{"formula": "rhombohedral Sr2O(CN2)", "sg": "R-3m", "case": "O_N center", "xc": "r2SCAN with HSE06 band edges", "charge-state transition level (+1/−1) referenced to the VBM [eV]": 3.00, "charge-state transition level (+1/−1) under the CBM [eV]": 1.91, "charge-state transition level (−1/−2) referenced to the VBM [eV]": 4.76, "charge-state transition level (−1/−2) under the CBM [eV]": 0.15}